Relaxed structures from a DFT study of these cases, among others:
- a bilayer of SnSSe (S-Sn-Se from the bottom) on SnS2 in AbC AbC stacking; sites lettered from the bottom, anions in capitals, strained to a common lattice
- a bilayer of SnSSe (S-Sn-Se from the bottom) on SnS2 in AbC BcA stacking; sites lettered from the bottom, anions in capitals, strained to a common lattice
- a bilayer of SnSSe (S-Sn-Se from the bottom) on SnS2 midway between AbC AbC and AbC BcA stacking; sites lettered from the bottom, anions in capitals, strained to a common lattice
- a bilayer of SnSSe (S-Sn-Se from the bottom) on SnS2 in AbC CaB stacking; sites lettered from the bottom, anions in capitals, strained to a common lattice
- a bilayer of SnSSe (S-Sn-Se from the bottom) on SnS2 sliding from AbC AbC to AbC BcA stacking; sites lettered from the bottom, anions in capitals, strained to a common lattice
- a bilayer of SnSSe (S-Sn-Se from the bottom) on SnS2 with its upper layer shifted 1/6 of the cell's long diagonal from AbC CaB stacking; sites lettered from the bottom, anions in capitals, strained to a common lattice
- a bilayer of SnSSe (S-Sn-Se from the bottom) on SnS2 with its upper layer shifted 5/12 of the cell's long diagonal from AbC CaB stacking; sites lettered from the bottom, anions in capitals, strained to a common lattice
- a bilayer of SnSSe (S-Sn-Se from the bottom) on SnS2 with its upper layer shifted 7/12 of the cell's long diagonal from AbC CaB stacking; sites lettered from the bottom, anions in capitals, strained to a common lattice

They can include metastable forms, forms that only their symmetry keeps from distorting, and reference structures, such as a clean host or a free molecule. Many lattices were held, and may come from another functional.

A free-standing sheet (3 S, 1 Se and 2 Sn atoms), relaxed in r2SCAN+rVV10:
6
Lattice="3.1994 -1.8472 0 3.1994 1.8472 0 0 0 24" pbc="T T F"
S 0 0 7.125
Sn 2.133 0 8.579
S 4.266 0 10.034
S 4.266 0 13.8
Sn 0 0 15.261
Se 2.133 0 16.875

A free-standing sheet (3 S, 1 Se and 2 Sn atoms), relaxed in r2SCAN+rVV10 with the layers' lateral shift held:
6
Lattice="3.1994 -1.8472 0 3.1994 1.8472 0 0 0 24" pbc="T T F"
S 0.006 0 7.273
Sn 2.136 0 8.727
S 4.257 0 10.182
S 5.342 0 13.652
Sn 1.063 0 15.113
Se 3.193 0 16.727

A free-standing sheet (3 S, 1 Se and 2 Sn atoms), relaxed in r2SCAN+rVV10:
6
Lattice="3.1994 -1.8472 0 3.1994 1.8472 0 0 0 24" pbc="T T F"
S 0 0 7.499
Sn 2.133 0 8.953
S 4.266 0 10.407
S 0 0 13.427
Sn 2.133 0 14.888
Se 4.266 0 16.501

A free-standing sheet (3 S, 1 Se and 2 Sn atoms), relaxed in r2SCAN+rVV10 with the layers' lateral shift held:
6
Lattice="3.1994 -1.8472 0 3.1994 1.8472 0 0 0 24" pbc="T T F"
S 6.394 0 7.456
Sn 2.13 0 8.91
S 4.274 0 10.365
S 0.525 0 13.469
Sn 2.669 0 14.93
Se 4.805 0 16.544

A free-standing sheet (3 S, 1 Se and 2 Sn atoms), relaxed in r2SCAN+rVV10 with the layers' lateral shift held:
6
Lattice="3.1994 -1.8472 0 3.1994 1.8472 0 0 0 24" pbc="T T F"
S 6.396 0 7.41
Sn 2.131 0 8.864
S 4.271 0 10.318
S 1.061 0 13.515
Sn 3.201 0 14.976
Se 5.336 0 16.59

A free-standing sheet (3 S, 1 Se and 2 Sn atoms), relaxed in r2SCAN+rVV10 with the layers' lateral shift held:
6
Lattice="3.1994 -1.8472 0 3.1994 1.8472 0 0 0 24" pbc="T T F"
S 0 0 7.426
Sn 2.133 0 8.879
S 4.266 0 10.333
S 1.599 0 13.501
Sn 3.733 0 14.961
Se 5.866 0 16.574

A free-standing sheet (3 S, 1 Se and 2 Sn atoms), relaxed in r2SCAN+rVV10:
6
Lattice="3.1994 -1.8472 0 3.1994 1.8472 0 0 0 24" pbc="T T F"
S 0 0 7.456
Sn 2.133 0 8.909
S 4.266 0 10.362
S 2.133 0 13.472
Sn 4.266 0 14.931
Se 0 0 16.545

A free-standing sheet (3 S, 1 Se and 2 Sn atoms), relaxed in r2SCAN+rVV10 with the layers' lateral shift held:
6
Lattice="3.1994 -1.8472 0 3.1994 1.8472 0 0 0 24" pbc="T T F"
S 6.395 0 7.26
Sn 2.13 0 8.714
S 4.272 0 10.169
S 3.193 0 13.665
Sn 5.335 0 15.126
Se 1.071 0 16.74

A free-standing sheet (3 S, 1 Se and 2 Sn atoms), relaxed in rev-vdW-DF2:
6
Lattice="3.2177 -1.8577 0 3.2177 1.8577 0 0 0 24" pbc="T T F"
S 0 0 7.133
Sn 2.145 0 8.607
S 4.29 0 10.082
S 4.29 0 13.746
Sn 0 0 15.229
Se 2.145 0 16.867

A free-standing sheet (3 S, 1 Se and 2 Sn atoms), relaxed in rev-vdW-DF2 with the layers' lateral shift held:
6
Lattice="3.2177 -1.8577 0 3.2177 1.8577 0 0 0 24" pbc="T T F"
S 0.007 0 7.281
Sn 2.149 0 8.754
S 4.279 0 10.23
S 5.376 0 13.598
Sn 1.068 0 15.081
Se 3.209 0 16.719

A free-standing sheet (3 S, 1 Se and 2 Sn atoms), relaxed in rev-vdW-DF2:
6
Lattice="3.2177 -1.8577 0 3.2177 1.8577 0 0 0 24" pbc="T T F"
S 0 0 7.54
Sn 2.145 0 9.013
S 4.29 0 10.488
S 0 0 13.341
Sn 2.145 0 14.823
Se 4.29 0 16.461

A free-standing sheet (3 S, 1 Se and 2 Sn atoms), relaxed in rev-vdW-DF2 with the layers' lateral shift held:
6
Lattice="3.2177 -1.8577 0 3.2177 1.8577 0 0 0 24" pbc="T T F"
S 6.428 0 7.487
Sn 2.141 0 8.96
S 4.301 0 10.435
S 0.524 0 13.393
Sn 2.685 0 14.876
Se 4.835 0 16.513

A free-standing sheet (3 S, 1 Se and 2 Sn atoms), relaxed in rev-vdW-DF2 with the layers' lateral shift held:
6
Lattice="3.2177 -1.8577 0 3.2177 1.8577 0 0 0 24" pbc="T T F"
S 6.43 0 7.426
Sn 2.143 0 8.899
S 4.298 0 10.373
S 1.064 0 13.455
Sn 3.22 0 14.937
Se 5.369 0 16.574

A free-standing sheet (3 S, 1 Se and 2 Sn atoms), relaxed in rev-vdW-DF2 with the layers' lateral shift held:
6
Lattice="3.2177 -1.8577 0 3.2177 1.8577 0 0 0 24" pbc="T T F"
S 6.434 0 7.428
Sn 2.145 0 8.901
S 4.292 0 10.375
S 1.606 0 13.454
Sn 3.754 0 14.935
Se 5.901 0 16.572

A free-standing sheet (3 S, 1 Se and 2 Sn atoms), relaxed in rev-vdW-DF2:
6
Lattice="3.2177 -1.8577 0 3.2177 1.8577 0 0 0 24" pbc="T T F"
S 0 0 7.462
Sn 2.145 0 8.935
S 4.29 0 10.408
S 2.145 0 13.42
Sn 4.29 0 14.901
Se 0 0 16.538

A free-standing sheet (3 S, 1 Se and 2 Sn atoms), relaxed in rev-vdW-DF2 with the layers' lateral shift held:
6
Lattice="3.2177 -1.8577 0 3.2177 1.8577 0 0 0 24" pbc="T T F"
S 6.431 0 7.26
Sn 2.143 0 8.734
S 4.297 0 10.209
S 3.211 0 13.619
Sn 5.365 0 15.102
Se 1.077 0 16.74

A free-standing sheet (3 S, 1 Se and 2 Sn atoms), relaxed in optB86b-vdW:
6
Lattice="3.2117 -1.8543 0 3.2117 1.8543 0 0 0 24" pbc="T T F"
S 0 0 7.134
Sn 2.141 0 8.609
S 4.282 0 10.085
S 4.282 0 13.744
Sn 0 0 15.227
Se 2.141 0 16.866

A free-standing sheet (3 S, 1 Se and 2 Sn atoms), relaxed in optB86b-vdW with the layers' lateral shift held:
6
Lattice="3.2117 -1.8543 0 3.2117 1.8543 0 0 0 24" pbc="T T F"
S 0.007 0 7.279
Sn 2.145 0 8.753
S 4.271 0 10.229
S 5.366 0 13.599
Sn 1.066 0 15.083
Se 3.203 0 16.721

A free-standing sheet (3 S, 1 Se and 2 Sn atoms), relaxed in optB86b-vdW:
6
Lattice="3.2117 -1.8543 0 3.2117 1.8543 0 0 0 24" pbc="T T F"
S 0 0 7.529
Sn 2.141 0 9.002
S 4.282 0 10.478
S 0 0 13.351
Sn 2.141 0 14.833
Se 4.282 0 16.472

A free-standing sheet (3 S, 1 Se and 2 Sn atoms), relaxed in optB86b-vdW with the layers' lateral shift held:
6
Lattice="3.2117 -1.8543 0 3.2117 1.8543 0 0 0 24" pbc="T T F"
S 6.417 0 7.478
Sn 2.138 0 8.952
S 4.293 0 10.428
S 0.523 0 13.401
Sn 2.68 0 14.884
Se 4.826 0 16.522

A free-standing sheet (3 S, 1 Se and 2 Sn atoms), relaxed in optB86b-vdW with the layers' lateral shift held:
6
Lattice="3.2117 -1.8543 0 3.2117 1.8543 0 0 0 24" pbc="T T F"
S 6.418 0 7.421
Sn 2.139 0 8.895
S 4.29 0 10.371
S 1.062 0 13.458
Sn 3.214 0 14.941
Se 5.359 0 16.579

A free-standing sheet (3 S, 1 Se and 2 Sn atoms), relaxed in optB86b-vdW with the layers' lateral shift held:
6
Lattice="3.2117 -1.8543 0 3.2117 1.8543 0 0 0 24" pbc="T T F"
S 6.422 0 7.423
Sn 2.141 0 8.896
S 4.284 0 10.371
S 1.604 0 13.458
Sn 3.747 0 14.939
Se 5.89 0 16.577

A free-standing sheet (3 S, 1 Se and 2 Sn atoms), relaxed in optB86b-vdW:
6
Lattice="3.2117 -1.8543 0 3.2117 1.8543 0 0 0 24" pbc="T T F"
S 0 0 7.456
Sn 2.141 0 8.929
S 4.282 0 10.403
S 2.141 0 13.425
Sn 4.282 0 14.906
Se 0 0 16.544

A free-standing sheet (3 S, 1 Se and 2 Sn atoms), relaxed in optB86b-vdW with the layers' lateral shift held:
6
Lattice="3.2117 -1.8543 0 3.2117 1.8543 0 0 0 24" pbc="T T F"
S 6.419 0 7.26
Sn 2.139 0 8.734
S 4.289 0 10.21
S 3.205 0 13.619
Sn 5.356 0 15.102
Se 1.075 0 16.74

A free-standing sheet (3 S, 1 Se and 2 Sn atoms), relaxed in LDA:
6
Lattice="3.1665 -1.8282 0 3.1665 1.8282 0 0 0 24" pbc="T T F"
S 0 0 7.192
Sn 2.111 0 8.65
S 4.222 0 10.109
S 4.222 0 13.724
Sn 0 0 15.191
Se 2.111 0 16.808

A free-standing sheet (3 S, 1 Se and 2 Sn atoms), relaxed in LDA with the layers' lateral shift held:
6
Lattice="3.1665 -1.8282 0 3.1665 1.8282 0 0 0 24" pbc="T T F"
S 0.006 0 7.357
Sn 2.115 0 8.814
S 4.212 0 10.274
S 5.288 0 13.56
Sn 1.052 0 15.027
Se 3.16 0 16.644

A free-standing sheet (3 S, 1 Se and 2 Sn atoms), relaxed in LDA:
6
Lattice="3.1665 -1.8282 0 3.1665 1.8282 0 0 0 24" pbc="T T F"
S 0 0 7.653
Sn 2.111 0 9.11
S 4.222 0 10.572
S 0 0 13.262
Sn 2.111 0 14.73
Se 4.222 0 16.347

A free-standing sheet (3 S, 1 Se and 2 Sn atoms), relaxed in LDA with the layers' lateral shift held:
6
Lattice="3.1665 -1.8282 0 3.1665 1.8282 0 0 0 24" pbc="T T F"
S 6.324 0 7.598
Sn 2.107 0 9.055
S 4.235 0 10.517
S 0.513 0 13.317
Sn 2.643 0 14.785
Se 4.76 0 16.402

A free-standing sheet (3 S, 1 Se and 2 Sn atoms), relaxed in LDA with the layers' lateral shift held:
6
Lattice="3.1665 -1.8282 0 3.1665 1.8282 0 0 0 24" pbc="T T F"
S 6.326 0 7.528
Sn 2.108 0 8.985
S 4.232 0 10.445
S 1.044 0 13.389
Sn 3.169 0 14.856
Se 5.286 0 16.472

A free-standing sheet (3 S, 1 Se and 2 Sn atoms), relaxed in LDA with the layers' lateral shift held:
6
Lattice="3.1665 -1.8282 0 3.1665 1.8282 0 0 0 24" pbc="T T F"
S 6.33 0 7.528
Sn 2.111 0 8.984
S 4.225 0 10.443
S 1.58 0 13.391
Sn 3.695 0 14.856
Se 5.809 0 16.473

A free-standing sheet (3 S, 1 Se and 2 Sn atoms), relaxed in LDA:
6
Lattice="3.1665 -1.8282 0 3.1665 1.8282 0 0 0 24" pbc="T T F"
S 0 0 7.559
Sn 2.111 0 9.015
S 4.222 0 10.474
S 2.111 0 13.36
Sn 4.222 0 14.825
Se 0 0 16.441

A free-standing sheet (3 S, 1 Se and 2 Sn atoms), relaxed in LDA with the layers' lateral shift held:
6
Lattice="3.1665 -1.8282 0 3.1665 1.8282 0 0 0 24" pbc="T T F"
S 6.331 0 7.332
Sn 2.109 0 8.789
S 4.227 0 10.248
S 3.162 0 13.585
Sn 5.28 0 15.052
Se 1.058 0 16.668

A free-standing sheet (3 S, 1 Se and 2 Sn atoms), relaxed in r2SCAN+rVV10 with the layers' lateral shift held:
6
Lattice="3.1994 -1.8472 0 3.1994 1.8472 0 0 0 24" pbc="T T F"
S 3.197 1.842 7.348
Sn 2.132 -0.003 8.802
S 4.269 0.009 10.257
S 1.063 0.452 13.577
Sn 3.201 0.465 15.038
Se 5.335 0.468 16.652
